First-principles data

optB88-vdW//r²SCAN+rVV10 run on bare Ru(0001), reaction Ti(NMe2)4 → Ti(NMe2)3* + NMe2* (Ti(NMe2)4 = tetrakis(dimethylamido)titanium), 1.01 nm² cell (remark: r2SCAN+rVV10 missed its lab check on barriers) finished: transition-state energy relative to the separated reactants = -2.28 eV
r2SCAN meta-GGA run on melt-quenched amorphous InGaZnO₄ (quench rate 3 K/ps), In atom (bonded to 6 O; 3.44 Å from the defect) at an O vacancy (charge 0; the missing O was bonded to 3 Ga; nearest metals Ga at 1.7 Å, Ga at 1.9 Å, Ga at 2.4 Å, Ga at 2.8 Å and Zn at 3.3 Å) (remark: such values missed their lab check, which had only other elements; a learned potential made the glass) finished: ¹¹⁵In quadrupolar coupling constant C_Q = 187 MHz, quadrupolar asymmetry parameter ηQ = 0.81
rev-vdW-DF2 run on CH₃N(C)CH₂CN(CH)CH₃(a) → CH₃N(C)CH₂CNCH₃(a) + CH(a) on the nickel (111) surface (remark: this method missed its lab check) finished: activation energy (Ea) relative to the adsorbed reactant state = 0.45 eV
GGA-PBEsol run on S impurity at the Σ7 (321)[1̄11] symmetric tilt grain boundary of face-centered cubic Cu, one segregated atom for every 0.96 nm² of boundary (remark: the same calculation in r2SCAN missed its lab check) finished: lowest segregation energy, referenced to a substitutional site in bulk Cu (negative values favour segregation) = -1.02 eV
transition-state theory on r²SCAN+rVV10 run on otherwise hydrogen-covered silicon (001)-(2×1) surface with SB steps in the rebonded configuration, reaction SiH4(g) → SiH3* + H* (dissociative adsorption; SiH3 goes to the Ge atom and H to the Si atom) at two neighbouring rebonded atoms at a step's foot (bare Si and bare Ge), slab model with a 4.73 nm² lateral cell (remark: this method missed its lab check on barriers) finished: log k (base 10, s⁻¹) referenced to the adsorbed state, T = 800 °C = 11.7
rev-vdW-DF2 run on Ti(N(CH3)2)2(NH3)Cp adsorbed on N/Ti-terminated TiN(100) finished: longest carbon-carbon bond length in the adsorbate = 1.44 Å
LC-ωPBE-D3(BJ)/SMD//B3LYP-D4 run on oxidative attack of peracetic acid on the Ge–Sn bond of GeF₃–SnH₃ (a cluster mimicking GeSn) in aqueous medium, explicit solvation by 3 extra waters, 1 molar etchant, oxidation in more than one elementary step (remark: this method missed its lab check; no saddle was found, so a constrained structure stands in for it) finished: free energy of the Sn–O bond-forming transition state TS1 relative to the isolated reactants at 25 °C = 42.0 kJ mol⁻¹
RPBE//r²SCAN+rVV10 run on HfF4(100), reaction Hf(THF)* + 4 F* → Hf vacancy + HfF4(THF)(g) at a top Hf atom (originally bonded to 6 F), 1.52 nm² cell (remark: not checked against measurements) finished: desorption energy (E_des) of the etch product = 0.63 eV
LAK on r²SCAN geometries run on Cd-doped InAs (F-43m, 6.6×10²⁰ cm⁻³, 3.7% of In sites substituted), neutral dopants in a periodic supercell, lattice constants fixed at the undoped r2SCAN+rVV10 values, without SOC (remark: the same calculation in HSE06 missed its lab check) finished: Burstein–Moss shift ΔEBM (undoped host, rigid bands, same hole concentration) = 0.382 eV, optical effective mass m*_opt (undoped host, rigid bands, same hole concentration) = 0.494 m0, unscreened Drude plasma frequency of the pure host with equivalent rigid-band hole doping = 1.35 eV
B2GP-PLYP-D3(BJ)//ωB97X-D3(BJ) run on gaseous OsF2, name: osmium difluoride (remark: not checked against measurements) finished: vertical ionization energy = 10.08 eV, IP_ad = 9.94 eV, vertical electron affinity = 2.41 eV, EA_adiab = 2.44 eV, anion vertical detachment energy = 2.51 eV
CCSD(T)//ωB97X-D3(BJ) run on gas-phase dissociative ionization e⁻ + GaMe(OiPr) → GaMe⁺ + OiPr + 2 e⁻ (remark: not checked against measurements) finished: thermodynamic threshold energy at 0 K = 10.31 eV
ωB97M(2)//PBE0-D3(BJ) run on gas-phase reaction [TiH4]2 → 2 TiH4 (remark: not checked against measurements) finished: dissociation enthalpy at 298 K = 202.3 kJ mol⁻¹
PBE0-D3(BJ)/SMD//B3LYP-D4 with 12 explicit outer waters run on the aqueous equilibrium [Ru(H2O)6]³⁺ + SO4²⁻ ⇌ [Ru(SO4)(H2O)5]⁺ + H2O, ligand, in any protonation state: sulfate (remark: the same calculation in ωB97M-V/SMD missed its lab check; the method's mean absolute error on like measurements is 2.2 log units; a structure keeps a stray imaginary mode) finished: log10 of the stability constant at 25 °C = 5.9
ωB97M-V//ωB97X-D3(BJ) run on gas-phase fragmentation of the AuCl₃⁻ anion to Cl⁻ and neutral AuCl₂ (remark: not checked against measurements) finished: 0 K dissociation energy = 2.32 eV
GGA-PBEsol run on a (100) superlattice of anatase TiO2 and HfO2, 1 and 1 cation planes in turn, stress-free, space group P21/m, the ideal anatase cell's axes (remark: not checked against measurements) finished: lattice constant a = 3.912 Å, length of lattice vector b = 3.867 Å, length of lattice vector c = 10.019 Å, Vf.u. = 37.88 Å^3, maximum angular distortion of the unit cell from 90° = 1.8 degrees
r²SCAN+rVV10 run on borophosphosilicate glass (Si₂₈B₆P₄O₇₅, B:P:Si = 3:2:14), one CO molecule, lowest-energy site in one cell, centered 3.03 Å from the nearest atom of the pristine glass, shortest O–O contact 2.83 Å (remark: not checked against measurements; the glass is a bond-switching model) finished: incorporation energy relative to the isolated gas species (negative if bound) = -0.33 eV, zero-point energy correction to the solution energy = 0.04 eV
HSE06 (relaxed in HSE06) run on interstitial F in non-crystalline In₂O₃, fluoride site at q = -1, F–In bond lengths 2.29, 2.31 and 2.35 Å, EF at the CBM, referenced to ½F₂ (remark: a learned potential made the glass; not checked against measurements; one site in one model) finished: defect formation energy E^f[X^q] for q = -1 = -2.88 eV
r²SCAN on r²SCAN+rVV10 geometries run on La₂O₃ in non-crystalline form, one H2O molecule, guest in the most stable position of one cell, its centre 2.45 Å from the nearest atom of the empty glass, nearest guest–host pair H–O at 1.51 Å (remark: not checked against measurements; a learned potential made the glass; bonds of the glass change; for the intact gas, which may also react with the glass; the energy may include a settling of the glass) finished: incorporation energy relative to the isolated gas species (negative if bound) = -0.70 eV
optB88-vdW//r²SCAN+rVV10 run on a-HfO₂ slab with 6.7 surface OH per nm², reaction O-[C3H9Si]* + Hf(NMe2)4 → O-Hf(NMe2)3* + [C3H9Si]NMe2 (Hf(NMe2)4 = tetrakis(dimethylamido)hafnium) at a full inhibitor layer of (diethylamino)trimethylsilane (bound by SiMe3(NEt2) + H* → SiC3H9* + C4H11N; 2.5 per nm²), 1.19 nm² of surface per supercell (remark: not checked against measurements; an unconfirmed saddle; one patch of a glass that a learned potential made; other bonds change too) finished: transition-state energy relative to the separated reactants = 0.62 eV, Ea from the adsorbed state = 1.77 eV
rev-vdW-DF2 run on surface reaction CH₂CNH* → CH₂CN* + H* on the Ni-terminated δ-Ni₂Si(100) surface (axes b < a < c) (remark: not checked against measurements) finished: reaction energy at infinite separation of the adsorbed species = 0.06 eV
r²SCAN ΔSCF run on amorphous In-Ga-Zn-O (In:Ga:Zn = 3:1:2), O atom (neighbours In at 2.09 Å (which has 5 O), In at 2.15 Å (7 O), Zn at 2.17 Å (5 O), In at 2.18 Å (5 O)), undefected host, quenched structure no. 7 (remark: not checked against measurements; a learned potential made the glass) finished: O 1s binding energy relative to the average for oxygen in the defect-free film = -0.01 eV
optB86b-vdW on r²SCAN geometries run on TiC (titanium monocarbide) (space group Fm3̄m), Mg dopant on a Ti site (MgTi), chemical-potential range limited by precipitation of the pure elements or by vacancies forming spontaneously, without other compounds as competing phases (remark: not checked against measurements) finished: E_sol(Mg), Ti-rich, μ_Mg = E_bulk(Mg) = 3.53 eV, E_sol(Mg), C-rich, μ_Mg = E_bulk(Mg) = 2.67 eV
B2GP-PLYP-D3(BJ)//ωB97X-D3(BJ) run on the gas-phase dissociative ionization e⁻ + Ru(acac)(CO) → Ru(acac)⁺ + CO + 2 e⁻, acac: acetylacetonato (remark: not checked against measurements) finished: thermodynamic threshold energy at 0 K = 9.18 eV
r2SCAN meta-GGA run on Pd (palladium) (space group Fm3̄m), fully relaxed (111)[112̄] shear deformation (remark: a lower, probably false magnetic state was set aside) finished: d_min(Pd–Pd) at peak stress (neighbor pairs of the unstrained lattice) = 2.71 Å, largest separation of initially neighboring palladium atoms at the highest stress reached = 3.00 Å